First-principles data

At the HSE06 hybrid DFT level, the (110) surface of Hf3Se (space group I-4) (15.3 Å film) shows a work function of 3.22 eV.

According to HSE06 hybrid DFT, AgLiMn2S8Zr2 (space group Imm2) (remark: not the ground state) has a largest spin moment on one atom of 4.107 μB.

According to HSE06 hybrid DFT, tin substituting for germanium in As2Ge2Te5 (space group P-3m1) (1/8 substitution) has a computed widest gap near the Fermi level of 0.478 eV and a computed gap between filled and empty levels of 0.478 eV.

According to r2SCAN+D3(BJ)-ATM, a neutral molybdenum-on-tellurium antisite defect (site 1 of 3) in ordered MoS1.25Te0.75 (space group Pm) (24-atom simulation cell) has a computed gap between filled and empty levels of 0.000 eV.

At the r2SCAN meta-GGA level, a (001)-oriented film of Co7Ti2 (thickness ≈ 12 Å, Cu substituted for the outermost Co) (remark: doubtful) shows a density of states within about 0.2 eV of the Fermi level of 0.877 states/eV per atom, a spin polarisation near the Fermi level of -31.37 % and a largest spin moment on one atom of 1.686 μB.

According to MS-PBEl, the (11-20) surface of GaAl3As3Sb (space group P3m1) (8.2 Å film) (remark: doubtful: it includes the strain energy of another functional's geometry) has a surface energy of 0.53 J/m².

At the r2SCAN meta-GGA level, a neutral copper monovacancy (site 3 of 3) in AlCu3Ti4 (space group P4mm) (32-atom supercell, referenced to the pure elements) shows a formation energy of 1.26 eV.

According to rev-vdW-DF2, Se substituting for S in Ca2SCl2 (space group R-3m) (1 in 7) has a substitution energy of 0.55 eV.